Calculated properties

Crystal  System  Method  Remark  Result
gaseous V(NMe2)4  name: tetrakis(dimethylamido)vanadium  PBE0-D3(BJ)//ωB97X-D3(BJ)  not checked against measurements  IP_vert 6.67 eV; adiabatic ionisation energy 5.92 eV; AEA 0.49 eV; anion VDE 1.00 eV
amorphous Ta$_{2}$O$_{5}$ surface with an OH density of 4.7 nm⁻²  reaction O-H* + MoO2Cl2 → O-MoO2Cl* + HCl at a full inhibitor layer of trimethoxy(propyl)silane (bound by Si(nPr)(OMe)3 + H* → SiC5H13O2* + CH4O; 1.6 per nm²), less one molecule per cell,, 1.27 nm² cell  rev-vdW-DF2//r²SCAN+rVV10  not checked against measurements; an unconfirmed saddle; one patch of a glass that a learned potential made; the slab has a lower form  transition-state energy relative to the separated reactants -0.38 eV; energy barrier with respect to the adsorbed state 0.60 eV; change in transition-state energy on inhibition, inhibited minus uninhibited, most favourable site on each surface 0.75 eV
a-InGaZnO (In:Ga:Zn = 1:1:4)  In atom (neighbours O at 2.01, 2.09, 2.17, 2.20 and 2.22 Å; nearest metal Zn at 2.67 Å; 4.36 Å from the defect) at an O vacancy (charge +1; the missing O was bonded to 1 Ga and 3 Zn; nearest metals Ga at 1.7 Å, Zn at 1.7 Å, Zn at 2.2 Å, Zn at 2.6 Å and Zn at 2.9 Å)  HSE06 on r²SCAN geometries  a learned potential made the glass; this form is never the stable one in HSE06  s-orbital spin population in the atom's PAW sphere 0.001 electrons; n$_{p}$↑ − n$_{p}$↓ within the atomic PAW sphere 0.000 electrons; d component of the site-projected spin magnetisation (PAW sphere) 0.000 electrons
amorphous SiOₓ with x = 1.75 (modelled as Si40O70)  reaction Si-O + NH3 → Si-NH2 + H-O of one molecule with one Si-O bond, at one 1.63 Å bond picked for a low transition state, with the attacked Si bonded to 4 O, and the leaving O to 2 Si at an angle of 140° to the bond, with the molecule beside it, before it reacts  r²SCAN+rVV10  the glass is a bond-switching model  separation between the Si under attack and the departing O 1.71 Å; interatomic distance from the attacked Si center to the N of the reacting molecule 1.95 Å; distance between the N of the molecule and the transferred H 1.02 Å; leaving O–transferred H separation 2.36 Å